Relaxed structures from a DFT study of Hf on Al's site next to Hf on Al's site in Al2O3 (C2/m)

They can include metastable forms and reference structures, such as a clean host or a free molecule. Learned potentials proposed many of the starting structures, and made any amorphous part.

A periodic cell (Al74Hf2O114, charge +2), relaxed in HSE06:
190
Lattice="1.3653 11.6324 -5.4461 -10.4372 5.8162 -5.4461 3.1706 7.2702 10.8922" pbc="T T T"
Al -8.383 17.418 -9.275
O -7.996 11.637 -7.58
O -7.986 14.537 -7.569
O -7.985 17.433 -7.566
Al -5.322 13.028 -7.09
Al -5.332 16.053 -7.089
O -4.275 11.641 -6.778
O -4.459 14.541 -6.827
Hf -2.484 14.513 -6.581
Al -8.298 10.183 -6.448
Al -8.332 13.087 -6.439
Al -8.338 15.987 -6.427
O -6.481 10.177 -5.817
O -0.585 11.606 -5.812
O -6.519 13.076 -5.793
O -6.526 16.008 -5.785
O -6.499 18.907 -5.801
O -8.448 8.711 -5.106
O -2.579 10.155 -5.079
O -8.455 11.643 -5.099
O -8.493 14.541 -5.075
O -2.672 16.055 -5.066
O -2.567 13.016 -5.047
Al -6.662 5.831 -4.472
Al -6.636 8.731 -4.465
Al -6.642 11.631 -4.453
Al -0.73 10.119 -4.445
Al -0.699 12.953 -4.429
Al -6.676 14.535 -4.444
Al -6.679 17.464 -4.438
Al -6.656 20.366 -4.443
O -4.814 14.519 -4.156
O -4.814 8.74 -4.132
O 1.105 10.159 -4.119
O -4.813 11.626 -4.128
O 1.129 13.079 -4.101
O -4.841 17.483 -4.128
Al -3.877 7.293 -3.852
Al -3.872 10.181 -3.831
Al -3.891 13.07 -3.808
Al -3.989 16.011 -3.806
O -6.99 4.376 -3.353
O -6.989 7.286 -3.326
O -1.067 8.695 -3.316
O -6.988 10.182 -3.323
O -1.039 11.565 -3.304
O -6.978 13.081 -3.312
O -6.947 15.992 -3.311
O -6.982 18.914 -3.312
O -6.974 21.815 -3.313
O -1.087 14.378 -3.241
O -3.45 4.524 -2.205
O -3.498 7.338 -2.141
O -3.47 10.208 -2.13
O -3.477 13.097 -2.119
O -3.46 15.996 -2.144
O -3.474 18.903 -2.13
Al -0.647 5.832 -1.637
Al -6.591 7.301 -1.617
Al -0.665 8.721 -1.615
Al -6.579 10.195 -1.613
Al -0.66 11.609 -1.593
Al -6.567 13.093 -1.605
Al -6.571 15.996 -1.601
Al -6.562 18.902 -1.613
Al -6.56 21.8 -1.611
Al -0.653 14.493 -1.519
Al -0.644 17.508 -1.506
O 0.25 15.998 -1.412
O 0.277 4.383 -1.289
O -5.666 5.823 -1.345
O 0.276 7.276 -1.318
O -5.642 8.743 -1.326
O 0.277 10.162 -1.314
O -5.632 11.64 -1.327
O 0.292 13.053 -1.301
O -5.626 14.547 -1.329
O -5.628 17.445 -1.327
O -5.625 20.351 -1.322
Al -3.838 5.949 -1.017
Al -3.807 8.783 -1.001
Al -3.798 11.651 -0.986
Al 2.125 13.071 -0.973
Al -3.796 14.544 -0.984
Al -3.796 17.454 -0.997
Al -3.789 20.358 -1.001
O -1.865 2.847 -0.379
O -1.97 5.886 -0.399
O -1.958 8.747 -0.367
O -7.86 10.186 -0.357
O -1.96 11.644 -0.362
O -7.853 13.096 -0.356
O -1.967 14.541 -0.343
O -1.97 17.446 -0.346
O -3.952 7.296 0.366
O -3.951 10.194 0.361
O 1.945 11.638 0.374
O -3.951 13.093 0.367
O 1.942 14.553 0.363
O -3.947 15.994 0.355
O -3.951 18.893 0.356
O -3.943 21.803 0.357
Al -2.105 7.391 0.984
Al -2.119 10.225 0.99
Al -8.014 11.631 1.001
Al -2.128 13.097 1.01
Al -2.129 15.99 1.013
Al -2.14 18.885 0.989
Hf -2.053 4.389 1.136
O -0.262 7.262 1.332
O -6.182 8.739 1.321
O -0.283 10.192 1.321
O -6.179 11.638 1.323
O -0.286 13.094 1.324
O -6.176 14.543 1.328
O -0.28 15.98 1.292
O -6.177 17.442 1.329
O -0.3 18.856 1.296
O -6.171 20.348 1.328
O -0.078 4.361 1.381
Al 0.795 2.849 1.644
Al 0.785 5.875 1.644
Al -5.255 7.291 1.617
Al 0.652 8.744 1.61
Al -5.244 10.188 1.612
Al 0.651 11.644 1.61
Al -5.242 13.087 1.613
Al 0.663 14.535 1.616
Al -5.232 15.992 1.601
Al 0.661 17.421 1.614
Al -5.237 18.896 1.605
Al -5.225 21.794 1.613
O -2.419 8.782 2.129
O -2.436 11.648 2.132
O -2.442 14.545 2.14
O -2.442 17.439 2.139
O -2.454 20.341 2.095
O -2.452 5.995 2.228
O 1.086 20.177 3.219
O 1.075 8.733 3.308
O -4.83 10.174 3.313
O 1.075 11.628 3.307
O -4.821 13.074 3.313
O 1.069 14.524 3.315
O -4.856 15.997 3.311
O 1.053 17.391 3.318
O 1.087 2.894 3.353
O 1.087 5.832 3.352
Al -2.027 8.752 3.832
Al -2.029 11.638 3.83
Al -2.018 14.529 3.836
Al -2.019 17.428 3.836
O -6.986 11.618 4.125
O -1.081 13.078 4.123
O -6.963 14.506 4.129
O -1.084 15.98 4.125
O -1.066 7.317 4.151
O -1.087 10.193 4.154
Al 0.763 10.183 4.433
Al -5.148 11.623 4.444
Al 0.761 13.076 4.436
Al -5.125 14.525 4.438
Al 0.762 4.362 4.465
Al 0.774 7.288 4.458
Al 0.752 15.947 4.456
Al 0.738 18.781 4.462
O -3.311 8.727 5.081
O 2.581 10.179 5.092
O -3.308 11.62 5.083
O 2.585 13.079 5.08
O -3.312 14.535 5.072
O 2.584 15.979 5.085
O 0.579 5.814 5.812
O 0.604 8.726 5.793
O 0.601 11.632 5.79
O -5.304 13.081 5.801
O 0.593 14.529 5.809
Al 2.43 8.718 6.443
Al -3.494 10.178 6.427
Al 2.429 11.628 6.431
Al 2.431 14.521 6.433
O -1.658 13.119 6.747
O -1.617 10.175 6.859
Al -0.722 8.665 6.953
Al -0.714 11.68 6.965
O 2.107 7.269 7.577
O 2.094 10.177 7.591
O 2.11 13.076 7.566
Al 2.523 7.249 9.276
Al 2.623 10.161 9.253

A periodic cell (Al74Hf2O114, charge +1, net moment 1 μB), relaxed in HSE06:
190
Lattice="1.3653 11.6324 -5.4461 -10.4372 5.8162 -5.4461 3.1706 7.2702 10.8922" pbc="T T T"
Al -8.272 17.378 -9.236
O -8.006 11.624 -7.583
O -7.987 14.534 -7.574
O -7.961 17.426 -7.525
Al -5.214 13.079 -7.072
Al -5.23 16.009 -7.068
O -4.277 11.625 -6.778
O -4.301 14.547 -6.807
Al -8.307 10.178 -6.452
Al -2.49 14.544 -6.545
Al -8.306 13.083 -6.449
Al -8.306 15.975 -6.415
O -0.588 11.521 -5.86
O -6.478 10.177 -5.82
O -6.485 13.086 -5.813
O -6.491 15.991 -5.795
O -6.488 18.904 -5.784
O -8.418 8.723 -5.123
O -2.576 10.164 -5.076
O -8.446 11.649 -5.102
O -2.664 13.087 -5.122
O -8.477 14.541 -5.073
O -2.669 15.995 -5.125
Al -6.635 5.816 -4.47
Al -6.614 8.725 -4.48
Al -0.733 10.092 -4.452
Al -6.638 11.628 -4.468
Hf -0.659 13.102 -4.41
Al -6.664 14.54 -4.449
Al -6.654 17.456 -4.437
Al -6.647 20.36 -4.431
O -4.805 8.727 -4.127
O 1.125 10.178 -4.108
O -4.82 11.612 -4.123
O -4.838 14.536 -4.125
O -4.821 17.465 -4.124
Al -3.87 7.274 -3.843
Al -9.525 8.726 -3.756
Al -3.864 10.174 -3.829
Al -3.926 13.082 -3.831
Al -3.932 15.996 -3.833
O -6.984 4.372 -3.332
O -7 7.283 -3.331
O -1.047 8.678 -3.309
O -7.001 10.169 -3.327
O -6.976 13.075 -3.321
O -6.963 15.996 -3.316
O -6.97 18.908 -3.305
O -6.966 21.813 -3.302
O -1.067 11.475 -3.231
O -1.284 14.541 -3.055
O -3.514 4.395 -2.155
O -3.496 7.297 -2.138
O -3.483 10.184 -2.123
O -3.502 13.077 -2.13
O -3.501 15.999 -2.134
O -3.476 18.901 -2.129
O -9.304 8.728 -2.042
Al -0.641 5.835 -1.639
Al -6.593 7.287 -1.617
Al -0.651 8.717 -1.604
Al -6.584 10.183 -1.614
Al -6.573 13.086 -1.612
Al -6.562 15.995 -1.614
Al -6.557 18.901 -1.607
Al -6.552 21.799 -1.603
Al -0.644 11.595 -1.535
Al -0.646 17.493 -1.541
Al -0.651 14.544 -1.434
O 0.261 4.368 -1.289
O -5.66 5.834 -1.342
O 0.296 7.272 -1.322
O -5.647 8.733 -1.329
O 0.301 10.153 -1.287
O -5.644 11.63 -1.326
O 0.292 13.073 -1.329
O -5.636 14.537 -1.324
O 0.291 16.015 -1.332
O -5.63 17.447 -1.317
O -5.62 20.35 -1.316
Al -3.83 5.855 -1.03
Al -3.805 8.742 -0.996
Al -3.804 11.635 -0.991
Al 2.137 13.075 -0.951
Al -3.8 14.54 -0.998
Al -3.793 17.449 -0.998
Al -3.781 20.352 -1
O -1.996 2.908 -0.574
O -1.959 5.928 -0.419
O -1.952 8.75 -0.365
O -7.853 13.098 -0.356
O -1.962 17.44 -0.351
O -7.85 10.19 -0.338
O -1.962 11.644 -0.344
O -1.983 14.54 -0.295
O -3.951 7.288 0.362
O -3.951 10.187 0.365
O 1.955 11.64 0.384
O -3.956 13.084 0.366
O 1.948 14.546 0.39
O -3.953 15.994 0.363
O -3.942 18.896 0.361
O -3.938 21.803 0.361
Hf -2.029 4.349 1.033
Al -2.107 7.358 0.985
Al -2.12 10.211 1
Al -8.011 11.63 1.006
Al -2.139 13.096 1.028
Al -2.14 15.992 1.023
Al -2.124 18.898 0.995
O -0.248 7.272 1.33
O -6.176 8.73 1.328
O -0.276 10.2 1.325
O -6.177 11.633 1.328
O -0.282 13.098 1.321
O -6.178 14.539 1.322
O -0.285 15.982 1.315
O -6.176 17.446 1.321
O -0.286 18.885 1.313
O -6.167 20.344 1.322
O -0.034 1.455 1.412
O -0.038 4.362 1.408
Al -5.242 7.279 1.613
Al 0.661 8.75 1.613
Al -5.24 10.181 1.612
Al 0.661 11.648 1.622
Al -5.244 13.085 1.607
Al 0.663 14.542 1.636
Al -5.243 15.991 1.596
Al 0.651 17.436 1.611
Al -5.23 18.892 1.603
Al -5.223 21.789 1.612
Al 0.792 5.889 1.653
O -2.416 8.769 2.13
O -2.439 11.646 2.142
O -2.442 17.444 2.135
O -2.436 20.351 2.117
O -2.435 5.976 2.208
O -2.452 14.544 2.158
O 1.074 8.735 3.314
O -4.827 10.172 3.313
O 1.07 11.64 3.318
O -4.844 13.085 3.311
O 1.067 14.537 3.331
O -4.866 15.991 3.306
O 1.042 17.423 3.312
O 1.023 20.329 3.291
O 1.105 5.844 3.363
Al -2.022 8.74 3.836
Al -2.018 11.633 3.839
Al -2.012 14.533 3.845
Al -2.023 17.437 3.831
O -1.08 10.186 4.125
O -6.974 11.614 4.127
O -1.079 13.082 4.125
O -1.087 15.988 4.129
O -1.068 7.303 4.153
O -7.005 14.527 4.159
Al 0.756 10.186 4.444
Al -5.134 11.62 4.441
Al -5.135 14.531 4.44
Al 0.72 18.869 4.419
Al 0.772 4.381 4.494
Al 0.762 7.296 4.471
Al 0.754 13.082 4.455
Al 0.748 15.981 4.46
O -3.317 8.718 5.075
O 2.581 10.181 5.066
O -3.308 11.623 5.075
O 2.585 13.082 5.08
O -3.304 14.532 5.075
O 2.59 15.971 5.09
O 0.59 5.817 5.829
O 0.595 8.728 5.809
O 0.593 11.634 5.803
O -5.273 13.065 5.789
O 0.596 14.534 5.815
Al 2.429 8.718 6.417
Al -3.482 10.175 6.433
Al 2.429 11.629 6.411
Al 2.432 14.511 6.436
O -1.643 10.177 6.761
O -1.643 13.098 6.756
Al -0.718 8.711 7.027
Al -0.712 11.639 7.027
O 2.123 10.175 7.529
O 2.113 7.274 7.57
O 2.113 13.068 7.564
Al 2.564 10.174 9.195
Al 2.534 7.24 9.257

A periodic cell (Al74Hf2O114), relaxed in HSE06:
190
Lattice="1.3653 11.6324 -5.4461 -10.4372 5.8162 -5.4461 3.1706 7.2702 10.8922" pbc="T T T"
Al -8.185 17.254 -9.222
O -7.996 11.606 -7.578
O -7.968 14.517 -7.57
O -7.93 17.388 -7.507
Al -5.188 13.079 -7.07
Al -5.217 16.01 -7.065
O -4.273 11.615 -6.776
O -4.287 14.551 -6.808
Al -2.478 14.544 -6.514
Al -8.325 10.164 -6.416
Al -8.281 13.072 -6.448
Al -8.296 15.964 -6.4
O -6.488 10.164 -5.808
O -0.578 11.529 -5.849
O -6.453 13.101 -5.811
O -6.472 15.99 -5.785
O -6.495 18.917 -5.809
O -8.502 8.721 -5.087
O -2.575 10.15 -5.071
O -8.394 11.695 -5.113
O -2.642 13.067 -5.135
O -8.456 14.557 -5.065
O -2.646 16.018 -5.135
Al -6.616 5.815 -4.478
Al -6.604 11.634 -4.469
Al -6.656 20.359 -4.458
Al -6.681 8.726 -4.444
Al -0.722 10.1 -4.447
Hf -0.575 13.135 -4.351
Al -6.632 14.545 -4.444
Al -6.646 17.458 -4.448
O -4.823 8.727 -4.126
O 1.143 10.106 -4.1
O -4.794 11.631 -4.119
O 1.391 12.857 -4.085
O -4.809 14.539 -4.109
O -4.811 17.46 -4.121
Al -3.882 7.279 -3.84
Al -3.872 10.171 -3.829
Al -3.866 13.094 -3.825
Al -3.882 15.997 -3.831
O -6.983 4.367 -3.332
O -6.971 7.258 -3.328
O -1.043 8.669 -3.307
O -6.969 10.194 -3.322
O -6.975 13.082 -3.316
O -6.96 16.004 -3.313
O -6.973 18.912 -3.319
O -6.973 21.806 -3.312
O -1.074 11.458 -3.223
O -1.534 14.539 -3.111
O -3.503 4.39 -2.158
O -3.495 7.286 -2.136
O -3.494 10.177 -2.119
O -3.53 13.064 -2.103
O -3.534 16.019 -2.109
O -3.484 18.906 -2.126
Al -0.637 5.832 -1.627
Al -6.578 7.28 -1.621
Al -0.64 8.707 -1.603
Al -6.58 10.18 -1.615
Al -6.574 13.086 -1.606
Al -6.561 16.003 -1.611
Al -6.567 18.911 -1.616
Al -6.557 21.803 -1.609
Al -0.65 11.575 -1.539
Al -0.723 14.541 -1.54
Al -0.653 17.507 -1.545
O 0.254 13.082 -1.413
O 0.251 16.001 -1.416
O 0.257 4.358 -1.303
O -5.647 5.831 -1.337
O 0.313 7.266 -1.321
O -5.643 8.731 -1.324
O 0.311 10.144 -1.277
O -5.653 11.629 -1.307
O -5.647 14.541 -1.311
O -5.642 17.462 -1.308
O -5.623 20.355 -1.32
Al -3.805 5.832 -1.005
Al -3.799 8.729 -0.995
Al -3.813 11.627 -0.984
Al 2.129 13.088 -1.02
Al -3.812 14.542 -0.993
Al -3.805 17.457 -0.989
Al -3.78 20.353 -0.999
O -2.031 2.908 -0.558
O -1.942 5.917 -0.41
O -1.945 8.751 -0.367
O -7.865 10.175 -0.359
O -1.964 11.64 -0.343
O -7.85 13.105 -0.341
O -1.988 14.542 -0.313
O -1.964 17.446 -0.347
O 1.937 14.547 0.349
O -3.942 7.297 0.365
O -3.951 10.187 0.37
O 1.955 11.651 0.373
O -3.959 13.084 0.38
O -3.957 15.995 0.379
O -3.942 18.893 0.367
O -3.928 21.781 0.362
Al -2.088 7.347 0.989
Al -2.119 10.213 0.999
Al -8.024 11.625 0.999
Al -2.139 13.101 1.018
Al -2.137 15.995 1.015
Al -2.12 18.895 0.998
Hf -1.944 4.314 1.093
O -0.224 7.343 1.34
O -6.181 8.725 1.323
O -0.273 10.234 1.328
O -6.186 11.625 1.33
O -0.28 13.111 1.297
O -6.182 14.534 1.332
O -0.282 15.997 1.294
O -6.178 17.428 1.326
O -0.283 18.889 1.313
O -6.167 20.307 1.322
O 0.024 4.592 1.357
Al 0.546 2.909 1.594
Al -5.236 7.276 1.611
Al 0.681 8.805 1.62
Al -5.246 10.175 1.609
Al 0.672 11.675 1.616
Al -5.252 13.079 1.615
Al 0.663 14.556 1.609
Al -5.241 15.979 1.62
Al 0.656 17.444 1.618
Al -5.228 18.863 1.613
Al -5.213 21.732 1.617
Al 0.885 6.011 1.669
O -2.411 8.776 2.13
O -2.433 11.652 2.14
O -2.439 17.443 2.137
O -2.424 20.349 2.119
O -2.44 5.991 2.217
O -2.442 14.548 2.151
O 1.05 2.911 3.308
O 1.09 8.753 3.323
O -4.826 10.169 3.309
O 1.07 11.655 3.316
O -4.845 13.089 3.313
O 1.06 14.545 3.314
O -4.86 15.986 3.325
O 1.046 17.43 3.319
O 1.025 20.329 3.291
O 1.135 5.88 3.385
Al -2.015 8.743 3.834
Al -2.005 11.633 3.833
Al -2.029 14.54 3.847
Al -2.034 17.435 3.84
O -1.068 10.187 4.121
O -6.968 11.611 4.122
O -1.084 13.092 4.119
O -7.015 14.531 4.144
O -1.09 15.988 4.125
O -1.062 7.309 4.16
Al 0.758 4.366 4.427
Al 0.764 10.198 4.449
Al -5.123 11.62 4.434
Al 0.736 18.886 4.449
Al 0.765 7.307 4.487
Al 0.75 13.097 4.452
Al -5.158 14.537 4.472
Al 0.745 15.989 4.46
O -3.312 8.712 5.071
O 2.582 10.189 5.073
O -3.289 11.601 5.067
O 2.579 13.088 5.077
O -3.32 14.539 5.08
O 2.59 15.967 5.087
O 0.581 5.811 5.822
O 0.597 8.73 5.816
O 0.594 11.636 5.8
O -5.23 13.014 5.773
O 0.59 14.534 5.813
Al 2.428 8.716 6.433
Al -3.473 10.17 6.429
Al 2.428 11.627 6.419
Al 2.428 14.509 6.438
O -1.633 13.09 6.746
O -1.637 10.177 6.757
Al -0.716 8.713 7.036
Al -0.703 11.635 7.033
O 2.11 10.173 7.538
O 2.108 7.264 7.577
O 2.115 13.065 7.569
Al 2.531 10.173 9.215
Al 2.531 7.238 9.271

A periodic cell (Al74Hf2O114, charge +2), relaxed in DD-r2SCAN (33.2% exact exchange):
190
Lattice="1.3586 11.5454 -5.41 -10.3475 5.7727 -5.41 3.1359 7.2159 10.82" pbc="T T T"
Al -8.304 17.287 -9.213
O -7.919 11.551 -7.53
O -7.909 14.428 -7.518
O -7.908 17.302 -7.515
Al -5.279 12.93 -7.043
Al -5.29 15.934 -7.043
O -4.423 14.433 -6.783
O -4.235 11.554 -6.735
Hf -2.459 14.404 -6.542
Al -8.224 10.107 -6.404
Al -8.258 12.99 -6.395
Al -8.265 15.868 -6.382
O -6.421 10.101 -5.776
O -0.573 11.516 -5.77
O -6.46 12.978 -5.751
O -6.44 18.766 -5.76
O -6.468 15.889 -5.743
O -8.375 8.645 -5.076
O -8.383 11.556 -5.068
O -2.555 10.077 -5.048
O -2.544 12.915 -5.017
O -8.421 14.432 -5.043
O -2.648 15.937 -5.036
Al -6.605 5.788 -4.443
Al -6.578 8.666 -4.437
Al -0.721 10.043 -4.416
Al -6.585 11.544 -4.424
Al -0.69 12.854 -4.4
Al -6.619 14.427 -4.415
Al -6.622 17.333 -4.408
Al -6.599 20.214 -4.415
O -4.772 8.675 -4.102
O 1.099 10.083 -4.09
O -4.771 11.539 -4.098
O 1.123 12.981 -4.071
O -4.772 14.41 -4.126
O -4.799 17.353 -4.098
Al -3.839 7.239 -3.826
Al -3.833 10.105 -3.805
Al -3.852 12.972 -3.784
Al -3.951 15.892 -3.783
O -6.935 4.344 -3.331
O -6.935 7.232 -3.304
O -1.06 8.629 -3.293
O -6.934 10.105 -3.301
O -1.032 11.477 -3.282
O -6.923 12.983 -3.289
O -6.893 15.872 -3.288
O -6.928 18.773 -3.289
O -6.919 21.652 -3.29
O -1.082 14.265 -3.218
O -3.413 4.496 -2.192
O -3.463 7.284 -2.127
O -3.435 10.132 -2.116
O -3.442 12.998 -2.106
O -3.424 15.876 -2.132
O -3.439 18.763 -2.116
Al -0.644 5.789 -1.625
Al -6.539 7.247 -1.606
Al -0.662 8.656 -1.604
Al -6.527 10.119 -1.603
Al -0.657 11.522 -1.583
Al -6.514 12.995 -1.594
Al -6.52 15.877 -1.589
Al -6.51 18.761 -1.602
Al -6.508 21.637 -1.601
Al -0.649 14.382 -1.509
Al -0.641 17.379 -1.496
O 0.248 15.878 -1.411
O 0.277 4.351 -1.283
O -5.619 5.78 -1.338
O 0.276 7.222 -1.311
O -5.594 8.678 -1.319
O 0.276 10.086 -1.307
O -5.585 11.553 -1.32
O 0.291 12.955 -1.293
O -5.578 14.438 -1.322
O -5.579 17.314 -1.32
O -5.577 20.199 -1.315
Al -3.805 5.907 -1.009
Al -3.774 8.718 -0.993
Al -3.765 11.564 -0.979
Al 2.109 12.973 -0.966
Al -3.762 14.435 -0.978
Al -3.763 17.324 -0.99
Al -3.756 20.206 -0.993
O -1.848 2.824 -0.373
O -1.952 5.846 -0.392
O -1.941 8.684 -0.362
O -7.795 10.11 -0.352
O -1.942 11.558 -0.358
O -7.787 12.998 -0.351
O -1.95 14.432 -0.339
O -1.953 17.316 -0.342
O -3.916 15.874 0.349
O -3.923 7.244 0.361
O -3.92 10.119 0.357
O 1.927 11.55 0.37
O -3.921 12.996 0.362
O 1.923 14.444 0.358
O -3.92 18.752 0.352
O -3.912 21.64 0.353
Al -2.09 7.338 0.978
Al -2.103 10.15 0.983
Al -7.951 11.543 0.994
Al -2.113 12.999 1.003
Al -2.114 15.87 1.005
Al -2.125 18.744 0.982
Hf -2.036 4.357 1.133
O -0.261 7.207 1.326
O -6.134 8.674 1.315
O -0.283 10.116 1.315
O -6.13 11.551 1.316
O -0.286 12.996 1.317
O -6.128 14.435 1.321
O -0.279 15.86 1.284
O -6.129 17.311 1.323
O -0.3 18.714 1.289
O -6.122 20.196 1.321
O -0.072 4.328 1.374
Al 0.794 2.827 1.634
Al 0.784 5.831 1.634
Al -5.21 7.238 1.607
Al 0.648 8.679 1.601
Al -5.199 10.113 1.602
Al 0.647 11.557 1.6
Al -5.197 12.989 1.603
Al 0.659 14.426 1.606
Al -5.187 15.873 1.59
Al 0.657 17.29 1.604
Al -5.193 18.754 1.595
Al -5.18 21.63 1.604
O -2.405 8.718 2.115
O -2.422 11.562 2.118
O -2.428 14.436 2.126
O -2.428 17.309 2.125
O -2.44 20.188 2.081
O -2.44 5.957 2.215
O 1.081 20.02 3.196
O 1.081 2.871 3.332
O 1.081 5.788 3.33
O 1.068 8.668 3.286
O -4.788 10.098 3.291
O 1.068 11.54 3.285
O -4.779 12.976 3.29
O 1.062 14.415 3.293
O -4.814 15.877 3.289
O 1.046 17.259 3.296
Al -2.017 8.687 3.807
Al -2.018 11.551 3.805
Al -2.007 14.42 3.81
Al -2.008 17.298 3.81
O -1.06 7.263 4.122
O -1.081 10.117 4.127
O -6.931 11.53 4.096
O -1.074 12.98 4.093
O -6.908 14.396 4.099
O -1.077 15.86 4.096
Al 0.753 4.329 4.435
Al 0.765 7.233 4.429
Al 0.754 10.107 4.405
Al -5.108 11.536 4.415
Al 0.753 12.978 4.408
Al -5.085 14.416 4.409
Al 0.744 15.827 4.427
Al 0.73 18.639 4.432
O -3.285 8.662 5.05
O 2.561 12.981 5.048
O -3.287 14.426 5.041
O 2.557 10.103 5.062
O -3.283 11.533 5.052
O 2.561 15.858 5.054
O 0.59 11.545 5.75
O 0.567 5.77 5.771
O 0.593 8.661 5.753
O -5.267 12.984 5.761
O 0.583 14.419 5.768
Al 2.403 8.653 6.401
Al -3.471 10.102 6.386
Al 2.403 11.541 6.389
Al 2.405 14.412 6.39
O -1.651 13.022 6.704
O -1.608 10.098 6.822
Al -0.719 8.598 6.907
Al -0.71 11.595 6.92
O 2.08 7.214 7.527
O 2.065 10.101 7.543
O 2.083 12.978 7.517
Al 2.492 7.194 9.214
Al 2.592 10.085 9.193

A periodic cell (Al74Hf2O114, charge +1, net moment 1 μB), relaxed in DD-r2SCAN (33.2% exact exchange):
190
Lattice="1.3586 11.5454 -5.41 -10.3475 5.7727 -5.41 3.1359 7.2159 10.82" pbc="T T T"
Al -8.188 17.245 -9.174
O -7.929 11.537 -7.534
O -7.91 14.426 -7.524
O -7.883 17.294 -7.474
Al -5.168 12.98 -7.025
Al -5.185 15.89 -7.022
O -4.26 14.439 -6.764
O -4.235 11.538 -6.735
Al -2.464 14.435 -6.503
Al -8.233 10.102 -6.409
Al -8.231 12.984 -6.406
Al -8.232 15.855 -6.371
O -6.417 10.101 -5.78
O -0.576 11.436 -5.82
O -6.425 12.988 -5.773
O -6.431 15.87 -5.754
O -6.429 18.762 -5.744
O -8.343 8.657 -5.094
O -8.372 11.562 -5.071
O -2.638 12.988 -5.091
O -2.643 15.876 -5.094
O -2.551 10.087 -5.044
O -8.404 14.431 -5.042
Al -6.554 8.659 -4.454
Al -6.577 5.773 -4.443
Al -0.724 10.017 -4.423
Al -6.58 11.541 -4.44
Hf -0.643 13.008 -4.378
Al -6.606 14.43 -4.42
Al -6.596 17.325 -4.408
Al -6.59 20.208 -4.403
O -4.762 8.661 -4.098
O 1.119 10.103 -4.079
O -4.777 11.524 -4.094
O -4.795 14.426 -4.095
O -4.779 17.334 -4.095
Al -3.831 7.219 -3.817
Al -3.825 10.098 -3.803
Al -3.886 12.984 -3.806
Al -3.892 15.876 -3.808
Al -9.431 8.661 -3.729
O -6.928 4.34 -3.311
O -6.946 7.229 -3.31
O -1.04 8.613 -3.287
O -6.946 10.092 -3.306
O -6.921 12.975 -3.299
O -6.908 15.876 -3.293
O -6.915 18.766 -3.283
O -6.911 21.65 -3.28
O -1.06 11.388 -3.208
O -1.291 14.432 -3.03
O -3.481 4.362 -2.143
O -3.461 7.241 -2.124
O -3.448 10.107 -2.109
O -3.469 12.977 -2.117
O -3.469 15.88 -2.12
O -3.442 18.76 -2.116
O -9.219 8.662 -2.027
Al -0.637 5.792 -1.628
Al -6.541 7.233 -1.607
Al -0.647 8.652 -1.594
Al -6.532 10.106 -1.604
Al -6.521 12.987 -1.602
Al -6.51 15.875 -1.604
Al -6.506 18.759 -1.597
Al -6.5 21.636 -1.593
Al -0.64 11.507 -1.524
Al -0.642 17.363 -1.53
Al -0.649 14.435 -1.425
O 0.261 4.335 -1.282
O -5.612 5.791 -1.335
O 0.296 7.218 -1.316
O -5.599 8.667 -1.323
O 0.301 10.076 -1.28
O -5.596 11.542 -1.319
O 0.291 12.976 -1.327
O -5.589 14.428 -1.317
O 0.29 15.894 -1.329
O -5.583 17.317 -1.31
O -5.572 20.197 -1.309
Al -3.796 5.81 -1.022
Al -3.772 8.676 -0.989
Al -3.772 11.547 -0.984
Al -3.767 14.431 -0.992
Al -3.76 17.319 -0.992
Al -3.748 20.2 -0.993
Al 2.122 12.977 -0.945
O -1.982 2.886 -0.575
O -1.94 5.881 -0.414
O -1.934 8.684 -0.361
O -7.787 13 -0.351
O -7.785 10.114 -0.333
O -1.945 11.557 -0.34
O -1.966 14.431 -0.292
O -1.945 17.309 -0.346
O -3.92 7.233 0.358
O -3.92 10.11 0.36
O 1.937 11.552 0.379
O -3.925 12.986 0.361
O 1.93 14.437 0.385
O -3.922 15.875 0.358
O -3.911 18.754 0.356
O -3.907 21.64 0.357
Hf -2.007 4.312 1.03
Al -2.092 7.303 0.979
Al -2.105 10.135 0.993
Al -7.947 11.542 0.998
Al -2.124 12.998 1.02
Al -2.125 15.873 1.015
Al -2.109 18.756 0.987
O -0.247 7.216 1.323
O -6.128 8.665 1.321
O -0.276 10.123 1.318
O -6.129 11.546 1.321
O -0.281 13 1.312
O -6.13 14.43 1.316
O -0.285 15.863 1.306
O -6.128 17.316 1.314
O -0.285 18.744 1.306
O -6.118 20.192 1.315
O -0.024 1.442 1.407
O -0.028 4.33 1.403
Al 0.793 5.847 1.644
Al -5.197 7.224 1.602
Al 0.657 8.685 1.601
Al -5.196 10.105 1.601
Al 0.657 11.561 1.612
Al -5.2 12.987 1.596
Al 0.659 14.433 1.625
Al -5.198 15.872 1.585
Al 0.648 17.306 1.6
Al -5.186 18.75 1.592
Al -5.179 21.625 1.601
O -2.402 8.703 2.116
O -2.424 11.559 2.127
O -2.437 14.435 2.143
O -2.428 17.314 2.12
O -2.422 20.199 2.103
O -2.421 5.932 2.196
O 1.1 5.8 3.342
O 1.067 8.669 3.291
O -4.786 10.095 3.29
O 1.063 11.553 3.296
O -4.802 12.987 3.288
O 1.06 14.428 3.308
O -4.824 15.872 3.283
O 1.036 17.292 3.29
O 1.015 20.176 3.267
Al -2.012 8.675 3.811
Al -2.006 11.545 3.812
Al -2 14.424 3.818
Al -2.011 17.307 3.804
O -1.061 7.249 4.124
O -1.073 10.109 4.095
O -6.919 11.527 4.096
O -1.072 12.984 4.094
O -6.951 14.419 4.13
O -1.079 15.869 4.099
Al 0.754 7.241 4.442
Al 0.748 10.109 4.414
Al -5.094 11.534 4.411
Al 0.746 12.984 4.425
Al -5.095 14.423 4.411
Al 0.741 15.861 4.43
Al 0.712 18.729 4.39
Al 0.763 4.348 4.464
O -3.293 8.653 5.043
O 2.557 10.105 5.034
O -3.283 11.535 5.043
O 2.561 12.984 5.048
O -3.278 14.424 5.042
O 2.567 15.852 5.058
O -5.234 12.967 5.746
O 0.579 5.773 5.788
O 0.584 8.662 5.768
O 0.582 11.547 5.762
O 0.586 14.425 5.773
Al 2.402 8.653 6.374
Al -3.46 10.099 6.39
Al 2.402 11.541 6.368
Al 2.406 14.402 6.392
O -1.636 10.101 6.717
O -1.635 13 6.712
Al -0.715 8.646 6.979
Al -0.709 11.551 6.979
O 2.085 7.219 7.52
O 2.094 10.099 7.479
O 2.085 12.97 7.514
Al 2.533 10.098 9.133
Al 2.504 7.185 9.195
